Calculated properties

Calculations on the (101) face of SnPbK₂Br₂Cl₄ (P1, triclinic) with r²SCAN+rVV10 yield a surface energy of 0.27 J/m^2.

With r2SCAN meta-GGA, we obtain for the (010) face of TaSc₂N₃ (Pnma, orthorhombic) a surface energy of 1.40 J/m^2.

Calculations on the (001) surface of Y5TaWO12 (P-1) with r2SCAN meta-GGA (remark: may be polar) yield a surface energy of 1.32 J/m^2.

With r2SCAN meta-GGA, we obtain for the (501) face of W₂MgN₄ (Pnnm, orthorhombic) a surface energy of 1.07 J/m^2.

With r2SCAN meta-GGA, we obtain for the (0001) face of CoGe₄As₂ (P3̄m1, trigonal) (ISPIN = 1) a surface energy of 0.06 J/m^2.

With r2SCAN meta-GGA, we obtain for the (101) face of Ta₁₂ScBi₃O₃₆ (Pm, monoclinic) a surface energy of 0.93 J/m^2.

With r²SCAN+rVV10, we obtain for the (100) face of Ir₄Si₃As₂Te₃ (Pc, monoclinic) (remark: may be polar) a surface energy of 1.51 J/m^2.

With r2SCAN meta-GGA, we obtain for the (001) face of ZnRu₂LaP (P4/nmm, tetragonal) a surface energy of 1.42 J/m^2.

With DFT (PBEsol), we obtain for the (0001) surface of Sc5Zr5N4 (P-3m1) a surface energy of 1.65 J/m^2.

With r2SCAN meta-GGA, we obtain for the (112̄) face of AlGaHf₂ (C2/m, monoclinic) a surface energy of 1.80 J/m^2.

Calculations on the (10-11) surface of Ta3C (R-3m) with r2SCAN meta-GGA yield a surface energy of 2.95 J/m^2.

With r²SCAN+rVV10, we obtain for the (0001) face of SnAlNaP₂ (R3m, rhombohedral) (remark: may be polar) a surface energy of 0.61 J/m^2.

With r2SCAN meta-GGA, we obtain for the (103) face of ZrSr₂GeO₆ (I4/m, tetragonal) a surface energy of 1.39 J/m^2.

Calculations on the (010) face of BiTe₃ (Cmcm, orthorhombic) with r²SCAN+D4 yield a surface energy of 0.18 J/m^2.

Calculations on the (010) face of CdMg₈Na₇OF₂₃ (Pm, monoclinic) (different surface termination) with r²SCAN+rVV10 yield a surface energy of 0.78 J/m^2.

Calculations on the (203) face of tricarbon disulfide (Cmce, orthorhombic) with r²SCAN+rVV10 yield a surface energy of 0.13 J/m^2.